First-principles data

When Pb/Fe(100) (single adatom) is calculated with RPBE, the d_min(adatom–Fe) at the lowest-energy adsorption site is 2.81 Å, the adatom z coordinate at its ground-state site, with the clean surface's topmost atom at z = 0 is 1.81 Å, the Bader charge at the most stable site is -0.11 e and the unsigned Hirshfeld spin moment of the adatom in its ground-state adsorption site is 0.28 μB.